DFT results

| compound | symmetry | theory | result |
|---|---|---|---|
| NiLa2CaSr | P4/mmm | DFT (r2SCAN) | dNN(La–Ni) 2.77 Å; dNN(Ca–Ni) 2.99 Å; dNN(Sr–Ca) 3.92 Å |
| TiGd4O4Te4 | C2/m | DFT (r2SCAN) | dNN(Ti–O) 1.94 Å; dNN(Gd–O) 2.26 Å; dNN(Ti–Te) 2.84 Å; dNN(Gd–Te) 3.20 Å |
| PuBe2TlF8 | P-1 | r2SCAN+U | dNN(Be–F) 1.49 Å; dNN(Pu–F) 2.29 Å; dNN(Tl–F) 2.89 Å |
| Sr2PdPt4Sb3 | P-4m2 | DFT (r2SCAN) | dNN(Pt–Sb) 2.57 Å; dNN(Pd–Pt) 2.68 Å; dNN(Sr–Pd) 3.45 Å |